Calculated properties

DFT (r2SCAN) run on tetragonal Ti5B2Bi (I4/mcm) finished: Bi quadrupolar coupling constant C_Q (absolute value) = 226 MHz, frequency of the uppermost Bi NQR line = 37.7 MHz
r2SCAN+rVV10 run on monoclinic SrK2I2Br2 (C2/m) finished: distance to the convex hull = 37 meV atom⁻¹, cohesive energy (E_coh) = 3.35 eV/atom, D_calc = 3.67 g/cm³, formation enthalpy with spin-orbit coupling = -1.965 eV/atom
DFT (r2SCAN) run on monoclinic Ta4BS5 (C2/m) finished: absorption cross section per unit volume of a small sphere in water from 400 to 700 nm = 12 μm²/μm³, absorption cross section per unit volume of a small sphere in water from 700 to 1350 nm = 4.1 μm²/μm³
DFT (r2SCAN) run on tetragonal Al6TaTi (P4/mmm) (remark: metallic, and in good metals electrons carry most of the heat) finished: κ_e (Wiedemann–Franz, 300 K) = 46 W/m·K, B/G ratio = 1.18, v_l = 7.26 km/s, shear-wave speed c_s = 4.58 km/s, average acoustic velocity = 5.04 km/s, Debye temperature = 599 K, glass limit of κ_lat = 1.5 W/m·K
GW (G0W0@r2SCAN) run on rhombohedral AlMg2SbO6 (R3) finished: theoretical minimum vertical gap between the valence and conduction bands = 6.42 eV, Z(VBM) = 0.79, quasiparticle weight at the conduction band minimum = 0.84, theoretical band gap with SOC = 6.31 eV, theoretical lowest direct bandgap including spin-orbit interaction = 6.42 eV
r2SCAN+U run on tetragonal CrPbF4 (I4/mcm) finished: absolute value of the spin moment μ_S at the Cr site (SOC included) = 3.06 μB, total spin magnetic moment with spin-orbit coupling = 4.00 μB per formula unit
DFT (r2SCAN) run on tetragonal Ga7MgLa2 (P-4m2) finished: interband ε_2 at 0.5 eV = 83, interband ε_2 at 0.75 eV = 50, interband ε_2 at 1 eV = 37, interband ε_2 at 1.25 eV = 34, interband ε_2 at 1.5 eV = 30, interband ε_2 at 2 eV = 28
DFT (r2SCAN) run on monoclinic PtPd6Mo2 (C2/m) finished: R at λ = 450 nm = 68 %, R at λ = 550 nm = 67 %, R at λ = 633 nm = 66 %, R at λ = 650 nm = 66 %